At the DFT (r2SCAN) level, sphalerite ZnSe shows a calculated density of 5.274 g cm⁻³, a mean nearest-neighbour distance of 2.453 Å, an a of 5.665 Å and an average nearest-neighbor distance at the 4-coordinate Se site of 2.453 Å. Measurements on ZnSe (F-43m) find a density of 5.26 g/cm³ (300 K) and a = 5.67 Å (zincblende, 300 K).